Computed values

r²SCAN on HSE06 geometries run on MgO (magnesium oxide), vacancy on the O sublattice neighboring a B substitutional on Mg, charge 0, spin 1/2, about Cs symmetry finished: net spin magnetization summed over all B sites = 0.49 electrons, net spin magnetization summed over all Mg sites = 0.28 electrons, net spin magnetization summed over all O sites = 0.23 electrons
HSE06 run on BN (F-43m), C on N's site next to S on N's site, charge +1, spin 1/2, about Cs symmetry finished: net spin magnetization summed over all B sites = 0.21 electrons, net spin magnetization summed over all C sites = 0.36 electrons, net spin magnetization summed over all N sites = 0.34 electrons, net spin magnetization summed over all S sites = 0.09 electrons
DD-PBE0 on HSE06 geometries run on GaN (gallium nitride), In substitutional on Ga neighboring a B substitutional on Ga, charge +1, spin 1/2, about C1 symmetry finished: net spin magnetization summed over all B sites = 0.00 electrons, net spin magnetization summed over all Ga sites = -0.01 electrons, net spin magnetization summed over all In sites = 0.00 electrons, net spin magnetization summed over all N sites = 1.01 electrons
r²SCAN on HSE06 geometries run on Si2N2O (Cmc21), B on Si's site next to B on Si's site, charge -1, spin 1/2, about C1 symmetry finished: net spin magnetization summed over all B sites = -0.03 electrons, net spin magnetization summed over all N sites = 0.93 electrons, net spin magnetization summed over all O sites = 0.09 electrons, net spin magnetization summed over all Si sites = 0.01 electrons
PBEsol on HSE06 geometries run on zinc-blende SiGe, interstitial F neighboring a B substitutional on Si, an ordered alloy, charge -1, spin 1/2, about C3v symmetry (remark: this charge is never the stable one; probably depends on the cell's size) finished: net spin magnetization summed over all B sites = 0.01 electrons, net spin magnetization summed over all F sites = 0.03 electrons, net spin magnetization summed over all Ge sites = 0.52 electrons, net spin magnetization summed over all Si sites = 0.44 electrons
PBEsol on HSE06 geometries run on β-silicon nitride, antisite Si on the N sublattice neighboring a B substitutional on Si, charge +1, spin 1/2, on the N site with 3 Si at a mean 1.73 Å, about C1 symmetry finished: net spin magnetization summed over all B sites = 0.13 electrons, net spin magnetization summed over all N sites = 0.42 electrons, net spin magnetization summed over all Si sites = 0.44 electrons
PBEsol on HSE06 geometries run on alpha-quartz SiO2 (P3221), B on Si's site next to interstitial Na, charge -1, spin 1/2, about C1 symmetry (remark: this charge is never the stable one) finished: net spin magnetization summed over all B sites = 0.00 electrons, net spin magnetization summed over all Na sites = 0.01 electrons, net spin magnetization summed over all O sites = 0.49 electrons, net spin magnetization summed over all Si sites = 0.50 electrons